reaction H2* → 2 H* on Si-terminated C54-TiSi2(111) precovered with 10.3 Cl per nm², cell cross-section 1.36 nm^2
functional: r²SCAN+rVV10//rev-vdW-DF2
remark: the same calculation in rev-vdW-DF2 missed its lab check on clean surfaces' barriers; the layer has a lower arrangement that the search missed; the barrier may be far too high, as the path may not begin at the reactant's lowest pose; the surface itself rearranges; counts from the reactant's rearranged layer; the top may be too high, as its layer is in a higher form than the reactant's; may include a further rebuilding of the surface
E_TS − E(gas-phase reactant): 0.35 eV
ΔΔE_TS (covered − clean, each vs. gas phase): 0.25 eV

bixbyite In2O3 in Ia-3, #206, nitrogen incorporated on the oxygen sublattice, charge +2, spin 1/2, about C1 symmetry, nucleus: In with 5 O at 2.09 to 2.19 Å, 3.45 Å from the atom with the most spin
functional: r²SCAN on HSE06 geometries
quadrupolar coupling constant C_Q of ¹¹⁵In: 276 MHz
N↑ − N↓ in the atom's Voronoi cell: 0.000 electrons

an interstitial O2 molecule in amorphous In-Ga oxide (In:Ga = 3:1)
functional: HISS
remark: a learned potential made the glass; not checked against measurements, and a related check on crystals missed
σ[ε(0/-2)] across void-adjacent sites: 0.26 eV
σ[ε(0/-1)] across void-adjacent sites: 0.53 eV
σ[ε(-1/-2)] across void-adjacent sites: 0.22 eV

atomic H adsorbed on Al/Ir-terminated IrAl(110) precovered with 8.8 CH3 per nm², 1.02 nm² cell
functional: rev-vdW-DF2
shortest adsorbate-to-substrate H–Ir bond distance: 1.64 Å

InP in F-43m, #216, lattice P atom given an initial recoil energy, 4 In nearest neighbours, 144-atom supercell at 0 K, initial velocity ~3° from [100] and 52° from the vector to one of those neighbours, aimed to miss the In atom 4.5 Å ahead by 1.9 Å
functional: r²SCAN molecular dynamics
remark: not checked against measurements
threshold displacement energy for any permanent damage: 10.4 eV
TDE for Frenkel pair production (PKA or any other atom): 10.4 eV

the gas-phase ion-pair formation e⁻ + AsH2(hmds) → AsH(hmds)⁺ + H⁻ + e⁻, hmds: bis(trimethylsilyl)amido
functional: PBE0-D3(BJ)//ωB97X-D3(BJ)
remark: not checked against measurements
E_th (thermochemical, 0 K): 8.82 eV

Ni in place of one Si atom 2.6 Å below the Si/Ti-terminated Ti5Si3(0001) surface
functional: BEEF-vdW on rescaled rev-vdW-DF2 geometries
remark: the same calculation in rev-vdW-DF2 missed its lab check on pure metals
energy of substituting an atom from ferromagnetic solid nickel for silicon, with the removed atom going to solid silicon: 1.33 eV
solute segregation energy (zero at the corresponding site 5.1 Å deep, negative where this site is more stable): -0.30 eV

amorphous phase of In-Ga-Zn-O with 2:1:1 cation stoichiometry, O atom (bonded to 2 In and 1 Ga; 2.02 Å from the defect) at two interstitial H from a split H2 (charge 0; as one H on metal and a hydroxyl; the metals nearest to either H are In at 1.7 Å, Zn at 2.5 Å, Ga at 2.6 Å, In at 2.6 Å and Ga at 3.0 Å)
functional: r²SCAN
remark: not checked against measurements; a learned potential made the glass; the structure isn't a minimum in HSE06; with the core hole its sign may differ
initial-state O 1s core-level shift (CLS) from the mean O binding energy in the defect-free film: -0.60 eV
initial-state O 1s core-level binding energy shift relative to the same atom in the defect-free structure: -0.31 eV

Mo(110)/m-HfO2(010)/Mo(110) MIM structure with 5.6 added oxygen atoms per nm², O atom (bonded to 4 Hf at 2.12 to 2.21 Å; 2.6 Å from the defect's centre; 4.2 Å into the monoclinic HfO2(010) from the electrode's outer plane) at N on O's site (4.5 Å into the monoclinic HfO2(010) from the electrode's outer plane) in a stack
functional: PBEsol ΔSCF on r²SCAN geometries
remark: atoms' shifts narrowly missed their lab check; one small model of the interface; the shift's zero is unsure by a few tenths of an eV
O 1s XPS chemical shift relative to the average binding energy 3–5.5 Å from the metal electrode in defect-free monoclinic HfO2(010): 0.13 eV
frozen-orbital (initial-state) contribution to the O 1s BE shift relative to the mean line of defect-free monoclinic HfO2(010) at 3–5.5 Å from the metal: 0.10 eV
O 1s core-level shift due to final-state effects, taking as reference the mean line 3 to 5.5 Å from the metal in the defect-free monoclinic HfO2(010) film: 0.03 eV

argutite (GeO2), nitrogen-nitrogen pair (N_O–N_O), charge +1, spin 1/2, about C1 symmetry, nucleus: Ge with 5 O at 1.84 to 1.93 Å and 1 N at 1.93 Å, 1.93 Å from the atom with the most spin
functional: DD-PBE0 on HSE06 geometries
remark: this charge is never the stable one; the sign means little, as η is near 1
e²qQ/h of ⁷³Ge: -27.8 MHz

monoclinic ZrO2 in P21/c, Ca on Zr's site next to a vacancy of O, charge +1, spin 1/2, on the O site with 3 Zr at a mean 2.09 Å, about C1 symmetry, nucleus: Zr with 7 O at 2.03 to 2.27 Å, 2.15 Å from the atom with the most spin
functional: DD-PBE0 on HSE06 geometries
remark: this charge is never the stable one
⁹¹Zr nuclear quadrupole coupling constant (NQCC): -14.0 MHz
N↑ − N↓ in the atom's Voronoi cell: -0.012 electrons

rutile (TiO2), titanium vacancy defect, spin-polarized, total moment 1 μB at charge state -3 and 0 μB at charge state -4
functional: DD-r²SCAN
remark: one charge is never the lowest (negative U); depends on the cell's size
mass-weighted structural difference ΔQ = (Σ m_i ΔR_i²)^½ between charge states -3 and -4: 2.90 amu^½ Å
ΔR_max between charge states -3 and -4: 0.24 Å

Si2N2O in Cmc21, B on Si's site next to P on Si's site, charge +1, spin 1/2, about C1 symmetry, nucleus: N with 3 Si at 1.70 to 1.75 Å, 2.74 Å from the atom with the most spin
functional: r²SCAN on HSE06 geometries
remark: not fully relaxed; in a test radical the isotropic part was over 25% off the all-electron value
¹⁴N isotropic hyperfine coupling constant: 5.52 MHz
¹⁴N anisotropic hyperfine constant b (A∥ = a + 2b): 2.91 MHz

CH3CHCH2* dissociation to CH2CHCH2* + H* on CO/Ir(211) with 7.3 CO species/nm², cell cross-section 1.09 nm^2
functional: rev-vdW-DF2
remark: this method missed its lab check on clean surfaces' barriers; the layer rearranges into a higher form than its reference, and a lower one may exist; the layer rearranges into a lower form than its reference; the layer has a lower arrangement that the search missed; the barrier may be too high, as the path starts above the reactants' lowest state
transition-state energy relative to the separately adsorbed products: 0.68 eV

sapphire (Al2O3), gallium-vacancy pair (Ga_Al–Vac_Al), charge 0, spin 3/2, about C1 symmetry, nucleus: Al with 6 O at 1.82 to 1.98 Å, 4.69 Å from the atom with the most spin, mean of 2 alike
functional: HSE06
remark: a state with opposed spins is lower; the ground state is unsure; the isotropic part lacks core polarization
isotropic hyperfine parameter a for ²⁷Al: -8.29 MHz
²⁷Al dipolar hyperfine coupling b (A_∥ = a_iso + 2b): 0.48 MHz

BaF2 in Fm-3m, #225, C1 (fluorite) structure, fully relaxed tensile deformation in the [110] direction
functional: r²SCAN
remark: past the first instability in r2SCAN
effective elastic modulus of the slowest sound wave at tensile strain ε = 17.5%: 3.9 GPa
effective elastic modulus of the slowest sound wave at tensile strain ε = 20%: -2.1 GPa